Computed values

With r2SCAN on HSE06 geometries, we obtain for Lu on Hf's site next to interstitial Cu in monoclinic HfO2 in P21/c (charge +1, spin 1/2, about C1 symmetry, nucleus: Hf with 7 O at 2.05 to 2.20 Å and 1 Cu at 2.55 Å, 2.55 Å from the atom with the most spin) (remark: hardly checked against measurements for such a metal; the isotropic part lacks core polarization) an A_iso(¹⁷⁷Hf) of -5.96 MHz and a dipolar ¹⁷⁷Hf hyperfine coupling constant T (A∥ = a_iso + 2T) of -0.31 MHz.
With DD-PBE0 on HSE06 geometries, we obtain for Hf-site Y next to Hf-site Ta (YHf–TaHf) in HfZrO₄ in Pc, No. 7 (polar orthorhombic phase, Hf and Zr in alternate (001) planes, charge +1, spin 1/2, about C1 symmetry, nucleus: Hf with 7 O at 2.09 to 2.28 Å, 2.12 Å from the atom with the most spin) (remark: a lower, rearranged state exists; the isotropic part lacks core polarization) an A_iso(¹⁷⁷Hf) of -15.8 MHz and a dipolar ¹⁷⁷Hf hyperfine coupling constant T (A∥ = a_iso + 2T) of -0.47 MHz.